{"compound": "tetragonal Ag2Cu", "space_group": "I4/mmm", "method": "HSE12s", "theoretical band gap Eg [eV]": 0.00}
{"compound": "trigonal Si2GeSn", "space_group": "P3m1", "system": "-3% (10-10) biaxial strain", "method": "HSE12s", "theoretical band gap Eg [eV]": 0.00}
{"compound": "rhombohedral Ba3In4O9", "space_group": "R32", "method": "SevenNet-l3i5 (machine-learned potential)", "bulk modulus K [GPa]": 104}
{"compound": "tetragonal AlSc2Zr", "space_group": "P4/mmm", "system": "lattice parameters set to MgSc2Zr values", "method": "r2SCAN meta-GGA", "basal-plane resistivity due to electron-phonon scattering at 300 K [μΩ-cm]": 56.52, "phonon-limited resistivity along the c axis at 300 K [μΩ-cm]": 112.2, "λep": 0.537, "electron mean free path at 300 K [nm]": 2.638}
{"compound": "rhombohedral Mg2Pb2SnS5", "space_group": "R3m", "system": "P = 1 GPa", "method": "PET-MAD-S 1.6 (machine-learned potential)", "cell volume per atom [Å³ per atom]": 22.3}
{"compound": "rhombohedral Al7P4Sb3", "space_group": "R3m", "method": "DFT (PBEsol)", "cell volume per atom [Å³ per atom]": 23.9}
{"compound": "tetragonal Rb2CdCl2Br2", "space_group": "I4/mmm", "method": "r2SCAN meta-GGA", "average electron effective mass [m_0]": 0.46}
{"compound": "monoclinic Na4Cd2S2TeSe", "space_group": "Cm", "method": "PET-OMat-S (machine-learned potential)", "cell volume per atom [Å³ per atom]": 25.9}